ωB97X-D3(BJ) run on gaseous Si(O)MeF⁻, doublet, anion of: fluoro(methyl)oxosilicon finished: Hirshfeld charge on Si = 0.11 e, Hirshfeld charge on O = -0.61 e, net Hirshfeld charge on the Me ligand = -0.22 e, Hirshfeld charge on F = -0.28 e, spin population (Hirshfeld) of the silicon atom = 0.67, spin population (Hirshfeld) of the oxygen atom = 0.14